bare Ru(0001), reaction HfCl4 → HfCl3* + Cl* at a full inhibitor layer of 1,3-dimethylimidazol-2-ylidene (bound by IMe → C5H7N2* + ½ H2; 3.8 per nm²), 1.57 nm² cell, gas at 10 Pa | transition-state theory on r2SCAN+rVV10 (remark: not checked against measurements; an unconfirmed saddle; the product can fall back, so it assumes a further step that takes 1 s; with estimated vibrations) | log10 of the site-normalized net reaction rate in s⁻¹ at 150 °C, with competing channels neglected -21.2 | log10 of the site-normalized net reaction rate in s⁻¹ at 250 °C, with competing channels neglected -19.6 | log10 of the site-normalized net reaction rate in s⁻¹ at 350 °C, with competing channels neglected -18.6
OH-terminated amorphous HfO₂ (6.7 OH nm⁻²), reaction [C5H7O2]* + Hf(MeCp)2Me(OMe) → Me* + [C5H7O2]Hf(MeCp)2(OMe)* (Hf(MeCp)2Me(OMe) = methoxo(methyl)bis(methylcyclopentadienyl)hafnium) at a full inhibitor layer of acetylacetone (enol) (bound by Hacac + OH* → C5H7O2* + H2O; 3.3 per nm²), less one molecule per cell,, A = 1.19 nm², P = 10 Pa | transition-state theory on optB88-vdW//r2SCAN+rVV10 (remark: not checked against measurements; a product has no bond to the surface, and might desorb; one patch of a glass that a learned potential made; the product can fall back, so it assumes a further step that takes 1 s; with estimated vibrations) | log10 of the site-normalized net reaction rate in s⁻¹ at 150 °C, with competing channels neglected -21.1 | log10 of the site-normalized net reaction rate in s⁻¹ at 250 °C, with competing channels neglected -19.0 | log10 of the site-normalized net reaction rate in s⁻¹ at 350 °C, with competing channels neglected -18.7
amorphous SiO2 with 4.1 OH per nm², reaction [C5H9O2]* + Ru(EtCp)2 → EtCp* + [C5H9O2]Ru(EtCp) (Ru(EtCp)2 = bis(ethylcyclopentadienyl)ruthenium) at a full inhibitor layer of pivalic acid (bound by tBuCOOH + OH* → C5H9O2* + H2O; 2.8 per nm²), 1.45 nm² cell, gas at 10 Pa | transition-state theory on ωB97M-V//r2SCAN+rVV10 (remark: not checked against measurements; from a constrained structure, not a true saddle; one patch of a glass that a learned potential made; the final products' energy is unknown; the slab has a lower form; with estimated vibrations) | log10 of the site-normalized net reaction rate in s⁻¹ at 150 °C, with competing channels neglected -52.2 | log10 of the site-normalized net reaction rate in s⁻¹ at 250 °C, with competing channels neglected -42.9 | log10 of the site-normalized net reaction rate in s⁻¹ at 350 °C, with competing channels neglected -36.5
Cu (111), bare, reaction HfCl4 → HfCl3* + Cl* at a full inhibitor layer of pyrrole (bound by pyrrole → C4H4N* + ½ H2; 4.0 per nm²), less one molecule per cell,, A = 1.48 nm², P = 10 Pa | transition-state theory on r2SCAN+rVV10 (remark: not checked against measurements; an unconfirmed saddle; the inhibitors move aside, over an unknown barrier; the product can fall back, so it assumes a further step that takes 1 s; with estimated vibrations) | log10 of the site-normalized net reaction rate in s⁻¹ at 150 °C, with competing channels neglected -3.6 | log10 of the site-normalized net reaction rate in s⁻¹ at 250 °C, with competing channels neglected -2.8 | log10 of the site-normalized net reaction rate in s⁻¹ at 350 °C, with competing channels neglected -2.2
amorphous Si₃N₄ film surface with NH₂ and NH site densities of 4.3 and 4.3 nm⁻², respectively, reaction N-H* + Ru(tmm)(CO)3 → N-Ru(CO)3(tmm·H)* (Ru(tmm)(CO)3 = tricarbonyl(trimethylenemethane)ruthenium) at a full inhibitor layer of benzenethiol (bound by PhSH + NH2* → C6H5S* + NH3; 3.4 per nm²), A = 1.16 nm², P = 10 Pa | transition-state theory on HSE06-D3(BJ)//r2SCAN+rVV10 (remark: not checked against measurements; from a constrained structure, not a true saddle; its edge-sharing tetrahedra may be unusually reactive; one patch of a glass that a learned potential made; the final products' energy is unknown; the slab has a lower form; with estimated vibrations) | log10 of the site-normalized net reaction rate in s⁻¹ at 150 °C, with competing channels neglected -45.2 | log10 of the site-normalized net reaction rate in s⁻¹ at 250 °C, with competing channels neglected -36.6 | log10 of the site-normalized net reaction rate in s⁻¹ at 350 °C, with competing channels neglected -30.8
OH-terminated amorphous Al₂O₃ (7.2 OH nm⁻²), reaction O-H* + MoCl5 → O-MoCl4* + HCl at a full inhibitor layer of (dimethylamino)trimethylsilane (bound by SiMe3(NMe2) + H* → SiC3H9* + C2H7N; 2.7 per nm²), less one molecule per cell,, A = 1.11 nm², P = 10 Pa | transition-state theory on r2SCAN+rVV10 (remark: not checked against measurements; one patch of a glass that a learned potential made; the slab has a lower form; with estimated vibrations) | log10 of the site-normalized net reaction rate in s⁻¹ at 250 °C, with competing channels neglected 4.1 | log10 of the site-normalized net reaction rate in s⁻¹ at 400 °C, with competing channels neglected 4.1 | log10 of the site-normalized net reaction rate in s⁻¹ at 550 °C, with competing channels neglected 4.0
hydroxylated monoclinic ZrO2(-111), with 4.5 bridging OH per nm², carrying the product of O-H* + Ru(tmm)(CO)3 → O-Ru(CO)3(tmm·H)*, reaction Ru(CO)3(tmm·H)* + H2 → Ru(CO)2(tmm·H)(H2)* + CO, A = 1.33 nm², P = 10 Pa | transition-state theory on rev-vdW-DF2//r2SCAN+rVV10 (remark: not checked against measurements; a lower path may exist; the ligand could probably leave far faster unaided) | log10 of the site-normalized net reaction rate in s⁻¹ at 150 °C, with competing channels neglected -6.5 | log10 of the site-normalized net reaction rate in s⁻¹ at 250 °C, with competing channels neglected -4.2 | log10 of the site-normalized net reaction rate in s⁻¹ at 350 °C, with competing channels neglected -2.7 | log10 of the site-normalized net reaction rate in s⁻¹ at 450 °C, with competing channels neglected -1.6
W (110), bare, reaction Hf(NMe2)4 → C8H23HfN4* + H* (by C-H scission; Hf(NMe2)4 = tetrakis(dimethylamido)hafnium) at a full inhibitor layer of butylamine (bound by BuNH2 → C4H10N* + ½ H2; 6.1 per nm²), A = 1.48 nm², P = 10 Pa | transition-state theory on rev-vdW-DF2//r2SCAN+rVV10 (remark: not checked against measurements; from a constrained structure, not a true saddle; the final products' energy is unknown; the inhibitors move aside, over an unknown barrier; with estimated vibrations) | log10 of the site-normalized net reaction rate in s⁻¹ at 150 °C, with competing channels neglected -86.0 | log10 of the site-normalized net reaction rate in s⁻¹ at 250 °C, with competing channels neglected -70.8 | log10 of the site-normalized net reaction rate in s⁻¹ at 350 °C, with competing channels neglected -60.5
OH-terminated amorphous Ta₂O₅ (4.7 OH nm⁻²), reaction MoCl5 → MoCl4* + Cl* at a full inhibitor layer of acetic acid (bound by AcOH + OH* → C2H3O2* + H2O; 3.9 per nm²), less one molecule per cell,, A = 1.27 nm², P = 10 Pa | transition-state theory on HSE06-D3(BJ)//r2SCAN+rVV10 (remark: not checked against measurements; in the adsorbed product the ligand only bridges to the surface; one patch of a glass that a learned potential made; the product can fall back, so it assumes a further step that takes 1 s; the slab has a lower form; with estimated vibrations) | log10 of the site-normalized net reaction rate in s⁻¹ at 250 °C, with competing channels neglected -5.6 | log10 of the site-normalized net reaction rate in s⁻¹ at 400 °C, with competing channels neglected -4.4 | log10 of the site-normalized net reaction rate in s⁻¹ at 550 °C, with competing channels neglected -5.5
Mo (110), bare, reaction Ru(tmm)(CO)3 → C7H5O3Ru* + H* (by C-H scission; Ru(tmm)(CO)3 = tricarbonyl(trimethylenemethane)ruthenium) at a full inhibitor layer of (dimethylamino)trimethylsilane (bound by SiMe3(NMe2) → SiC5H14N* + ½ H2; 2.0 per nm²), A = 1.54 nm², P = 10 Pa | transition-state theory on r2SCAN+rVV10 (remark: not checked against measurements; from a constrained structure, not a true saddle; its electronic state is in doubt; the top may be a constrained point on the way into the layer; with estimated vibrations) | log10 of the site-normalized net reaction rate in s⁻¹ at 150 °C, with competing channels neglected -4.5 | log10 of the site-normalized net reaction rate in s⁻¹ at 250 °C, with competing channels neglected -4.0 | log10 of the site-normalized net reaction rate in s⁻¹ at 350 °C, with competing channels neglected -3.6
clean TiN(100), reaction [CH3S]* + Ru(EtCp)2 → EtCp* + [CH3S]Ru(EtCp) (Ru(EtCp)2 = bis(ethylcyclopentadienyl)ruthenium) at a full inhibitor layer of methanethiol (bound by MeSH → CH3S* + ½ H2; 6.2 per nm²), less one molecule per cell,, A = 1.78 nm², P = 10 Pa | transition-state theory on optB88-vdW//r2SCAN+rVV10 (remark: not checked against measurements; no saddle was found; the products lie above the transition state; with estimated vibrations) | log10 of the site-normalized net reaction rate in s⁻¹ at 150 °C, with competing channels neglected -40.9 | log10 of the site-normalized net reaction rate in s⁻¹ at 250 °C, with competing channels neglected -32.5 | log10 of the site-normalized net reaction rate in s⁻¹ at 350 °C, with competing channels neglected -26.8
amorphous Si₂N₂O with surface coverages of 1.7 nm⁻² for NH₂, 3.4 nm⁻² for OH and 3.4 nm⁻² for NH, reaction O-H* + PH2(tBu) → O-PH(tBu)* + H2 (PH2(tBu) = (tert-butyl)phosphine), A = 1.18 nm², P = 10 Pa | transition-state theory on r2SCAN+rVV10 (remark: this method missed its lab check on sticking probabilities; its edge-sharing tetrahedra may be unusually reactive; one patch of a glass that a learned potential made; the slab has a lower form; with estimated vibrations) | log10 of the site-normalized net reaction rate in s⁻¹ at 150 °C, with competing channels neglected -24.3 | log10 of the site-normalized net reaction rate in s⁻¹ at 250 °C, with competing channels neglected -19.8 | log10 of the site-normalized net reaction rate in s⁻¹ at 350 °C, with competing channels neglected -16.7 | log10 of the site-normalized net reaction rate in s⁻¹ at 450 °C, with competing channels neglected -14.4
amorphous TiO2 with 4.1 OH per nm², reaction O-H* + butanal → O-(butanal·H)*, 1.46 nm² cell, gas at 10 Pa | transition-state theory on optB88-vdW//r2SCAN+rVV10 (remark: r2SCAN+rVV10 missed its lab check on sticking probabilities; one patch of a glass that a learned potential made; the product can fall back, so it assumes a further step that takes 1 s) | log10 of the site-normalized net reaction rate in s⁻¹ at 150 °C, with competing channels neglected -5.5 | log10 of the site-normalized net reaction rate in s⁻¹ at 250 °C, with competing channels neglected -7.0 | log10 of the site-normalized net reaction rate in s⁻¹ at 350 °C, with competing channels neglected -8.1 | log10 of the site-normalized net reaction rate in s⁻¹ at 450 °C, with competing channels neglected -9.0
bare Co(0001), reaction Ru(tmm)(CO)3 → C7H5O3Ru* + H* (by C-H scission; Ru(tmm)(CO)3 = tricarbonyl(trimethylenemethane)ruthenium) at a full inhibitor layer of aniline (bound by aniline → C6H6N* + ½ H2; 2.0 per nm²), less one molecule per cell,, 1.47 nm² cell, gas at 10 Pa | transition-state theory on r2SCAN+rVV10 (remark: not checked against measurements; from a constrained structure, not a true saddle; other bonds change too; the inhibitors move aside, over an unknown barrier; the top may be a constrained point on the way into the layer; with estimated vibrations) | log10 of the site-normalized net reaction rate in s⁻¹ at 150 °C, with competing channels neglected -3.4 | log10 of the site-normalized net reaction rate in s⁻¹ at 250 °C, with competing channels neglected -3.1 | log10 of the site-normalized net reaction rate in s⁻¹ at 350 °C, with competing channels neglected -2.8
bare NiSi(010), in the setting Pnma, whose b is the shortest axis, reaction Ru(tmm)(CO)3 → Ru(tmm)(CO)2* + CO* (Ru(tmm)(CO)3 = tricarbonyl(trimethylenemethane)ruthenium) at a full inhibitor layer of aniline (bound by aniline → C6H6N* + H*; 2.7 per nm²), 1.13 nm² cell, gas at 10 Pa | transition-state theory on optB88-vdW//r2SCAN+rVV10 (remark: not checked against measurements; from a constrained structure, not a true saddle; the product can fall back, so it assumes a further step that takes 1 s; the slab has a lower form; with estimated vibrations) | log10 of the site-normalized net reaction rate in s⁻¹ at 150 °C, with competing channels neglected -19.5 | log10 of the site-normalized net reaction rate in s⁻¹ at 250 °C, with competing channels neglected -18.8 | log10 of the site-normalized net reaction rate in s⁻¹ at 350 °C, with competing channels neglected -18.3